Formula & System & Functional & Remark & Result \\
\hline
Ir atom inserted into amorphous GeSe2 & charge state 0, averaged over the lowest-energy site in each cell & HSE06 on r2SCAN geometries & not checked against measurements; a learned potential made the glass; the guest binds to a flaw of the glass in some cells & E_sol vs. isolated Ir atom -7.19 eV \\
α-cristobalite SiO2(101) with 4.9 Q3 silanols per nm² & etch step (*NH)(*O)2SiF + HF(g) + NH3(g) → (*O)2SiF2···*NH2 + NH3(g) (HF adding across the Si-N back bond, with NH3 as the proton's relay; NH in place of one of the site's O neighbours), 1.63 nm² supercell & RPBE//r2SCAN+rVV10 & r2SCAN+rVV10 missed its lab check on barriers; a higher saddle may lie on the way; the saddle covers only a later part of the step & intrinsic activation energy (relative to the adsorbed reactant) 0.94 eV; transition-state energy vs. reactants at infinite separation 0.04 eV; overall activation barrier including product desorption (maximum energy increase from any state to a subsequent one) 0.94 eV \\